DFT results

loss of Cl⁻ from gaseous SiCl3I⁻ to give SiCl2I; ωB97M-V//ωB97X-D3(BJ) (remark: not checked against measurements); dissociation energy at 0 K: 2.20 eV
amorphous Al2O3 with 7.2 F per nm², surface Al atom (bonded to F and 3 O; 1.6 Å below the adsorbate-free surface's top heavy atom) beside intact adsorbed AlMe2Cl, coverage 0.90 per nm²; PBEsol ΔSCF on r2SCAN+rVV10 geometries (remark: its lab check passed, but had no case like this; one small patch, and a learned potential made the glass; the surface is metastable, as it has a lower form; a bond of the surface opens); core-level Al 2p3/2 binding-energy shift (relative to the substrate's own line): -0.13 eV
amorphous phase of In-Ga-Zn-O with 5:1:3 cation stoichiometry, 8 Ga atoms, quenched structure 2, no defects; r2SCAN (remark: not checked against measurements; a learned potential made the glass); standard deviation over atoms of the initial-state Ga 1s shift: 0.31 eV; lowest initial-state Ga 1s binding-energy shift (relative to their mean): -0.54 eV; highest initial-state Ga 1s binding-energy shift (relative to their mean): 0.59 eV
amorphous phase of In-Ga-Zn-O with 3:1:1 cation stoichiometry, Ga atom (neighbours O at 1.81, 1.82, 1.87 and 1.87 Å; nearest metal In at 3.00 Å), quenched structure 3, no defects; r2SCAN ΔSCF (remark: not checked against measurements; a learned potential made the glass); core-level Ga 2p binding-energy shift (relative to its element's mean in the defect-free film): -0.07 eV
gamma-InSe (R3m), N on Se's site, on the 3a site with 3 In neighbours at a mean 2.65 Å; DD-RSH-CAM (remark: this method missed its lab check on levels); emission width at 300 K (electron capture at charge 0): 0.30 eV
amorphous Ta2O5 with 4.7 OH per nm², reaction O-H* + MoO2Cl2 → O-MoO2Cl* + HCl, 1.27 nm² cell, gas at 10 Pa; transition-state theory on ωB97M-V//r2SCAN+rVV10 (remark: r2SCAN+rVV10 missed its lab check on sticking probabilities; a higher saddle may lie on the way; a lower path may exist; a proton moves first, over the path's highest saddle; includes a surface proton's move; one patch of a glass that a learned potential made; other bonds change too; the slab has a lower form; with estimated vibrations); Arrhenius activation energy of the reaction from the adsorbed state (250 °C): 0.42 eV; log10 of the rate constant of the reaction from the adsorbed state in s⁻¹ (250 °C): 8.8
Ta substituting for Al at the (101)[010] symmetric tilt grain boundary in θ-CuAl2, 1.08 solute atoms per nm²; PBEsol + Landauer transport (remark: the same calculation in r2SCAN missed its lab check on pure metals' clean boundaries; a lower structure of the clean boundary exists; may not be converged); specific resistance added to the clean boundary's: 0.135 fΩ m²; specific resistance: 0.773 fΩ m²; mean electron reflection probability: 43.9 %; Landauer conductance per area: 0.5681 ×10¹⁵ S/m²
[RuO(H2O)5]²⁺(aq) + HF(aq) ⇌ [RuF(OH)(H2O)4]²⁺(aq) + H2O; ωB97M-V/SMD//B3LYP-D4 with no outer waters (remark: not checked against measurements, and ωB97M-V/SMD's mean absolute error on binding constants is 8.1 log units); log10 of the equilibrium constant at 25 °C: -2.4; standard Gibbs energy of reaction at 25 °C: 14.0 kJ/mol
in-plane diffusion of Zn in the Σ = 7 (321)[-111] symmetric tilt grain boundary of Al (fcc); RPBE (remark: the same calculation in r2SCAN missed its lab check); segregation energy from its most stable site in bulk Al (negative if bound): -0.18 eV
polar orthorhombic ZrO2 with Ti substituting for 6.25% of the cations, (111) thin film, in-plane biaxial strain +1%, one Zr30Ti2O64 quasirandom supercell, homogeneous ferroelectric switching with the path passing through the tetragonal polymorph; r2SCAN+rVV10; volume per cation site (at the transition state): 34.00 Å³; calculated band gap (at the transition state): 3.5 eV
gas-phase electron-impact dissociative ionization e + CoOF2 → CoOF⁺ + F + 2e; CCSD(T)//ωB97X-D3(BJ) (remark: not checked against measurements; some of this molecule's thresholds have a large triples correction; a ground state's spin is unsure); thermochemical threshold energy at 0 K: 14.47 eV
gaseous SnFBr2⁻, singlet, anion of: dibromofluorotin; ωB97X-D3(BJ); harmonic wavenumber (mode 1 of 6 in ascending order): 66 cm-1; harmonic wavenumber (mode 2 of 6 in ascending order): 121 cm-1; harmonic wavenumber (mode 3 of 6 in ascending order): 134 cm-1; harmonic wavenumber (mode 4 of 6 in ascending order): 203 cm-1; harmonic wavenumber (mode 5 of 6 in ascending order): 216 cm-1; harmonic wavenumber (mode 6 of 6 in ascending order): 519 cm-1
gas-phase release of a singly charged fluorine cation from IrF3(NH2)⁺ to form IrF2(NH2); ωB97M-V//ωB97X-D3(BJ) (remark: not checked against measurements; a ground state's spin is unsure; spin-contaminated); dissociation energy at 0 K: 10.66 eV
Li-Ca compound Li2Ca (Fd-3m), relaxed using the r2SCAN functional; PBEsol; ballistic conductance per area (across the (001) plane): 0.670 ×10¹⁵ S/m²; ballistic conductance per area (across the (110) plane): 0.675 ×10¹⁵ S/m²; ballistic conductance per area (across the (111) plane): 0.657 ×10¹⁵ S/m²
the reaction COH* → OH* + C* on Al/Ir-terminated IrAl(110); optB88-vdW//rev-vdW-DF2 (remark: not checked against measurements); reaction energy (each species adsorbed separately): 0.27 eV
an isolated pair of neutral Ge and Lu atoms, lowest electronic state found, relative to the separate atoms; scalar-relativistic ωB97M-V (remark: not checked against measurements); interaction energy (1.4 Å apart): 29.43 eV; interaction energy (1.5 Å apart): 18.96 eV; interaction energy (1.6 Å apart): 12.10 eV; interaction energy (1.8 Å apart): 4.457 eV; interaction energy (2 Å apart): 1.036 eV; interaction energy (2.2 Å apart): -0.931 eV